binary-encounter-Bethe (BEB) theory on Hartree-Fock orbitals with an ωB97M-V threshold gives gaseous IrH(CO)3 (name: tricarbonylhydridoiridium) (remark: not checked against measurements; Hartree-Fock's electronic state may differ from DFT's) a total electron-impact ionization cross section at 10 eV of 0.225 Å², a total electron-impact ionization cross section at 12 eV of 0.711 Å², a total electron-impact ionization cross section at 15 eV of 2.03 Å², a total electron-impact ionization cross section at 20 eV of 4.17 Å², a total electron-impact ionization cross section at 30 eV of 8.36 Å² and a total electron-impact ionization cross section at 50 eV of 12.2 Å².
binary-encounter-Bethe (BEB) theory on Hartree-Fock orbitals with an ωB97M-V threshold predicts that gaseous SnMe3(CH2tBu) (name: trimethyl(neopentyl)tin) (remark: not checked against measurements) has a total electron-impact ionization cross section at 10 eV of 0.169 Å², a total electron-impact ionization cross section at 12 eV of 0.932 Å², a total electron-impact ionization cross section at 15 eV of 3.03 Å², a total electron-impact ionization cross section at 20 eV of 9.11 Å², a total electron-impact ionization cross section at 30 eV of 17.8 Å² and a total electron-impact ionization cross section at 50 eV of 24.7 Å².
binary-encounter-Bethe (BEB) theory on Hartree-Fock orbitals with an ωB97M-V threshold predicts that gaseous V(O)Me2 (name: dimethyloxovanadium) (remark: not checked against measurements; Hartree-Fock's electronic state may differ from DFT's) has a total electron-impact ionization cross section at 10 eV of 0.137 Å², a total electron-impact ionization cross section at 12 eV of 0.439 Å², a total electron-impact ionization cross section at 15 eV of 1.28 Å², a total electron-impact ionization cross section at 20 eV of 3.72 Å², a total electron-impact ionization cross section at 30 eV of 7.08 Å² and a total electron-impact ionization cross section at 50 eV of 9.95 Å².
binary-encounter-Bethe (BEB) theory on Hartree-Fock orbitals with an ωB97M-V threshold gives gaseous SiCpF2 (name: (cyclopentadienyl)difluorosilicon) (remark: not checked against measurements) a total electron-impact ionization cross section at 10 eV of 0.274 Å², a total electron-impact ionization cross section at 12 eV of 0.906 Å², a total electron-impact ionization cross section at 15 eV of 2.01 Å², a total electron-impact ionization cross section at 20 eV of 4.50 Å², a total electron-impact ionization cross section at 30 eV of 9.07 Å² and a total electron-impact ionization cross section at 50 eV of 13.3 Å².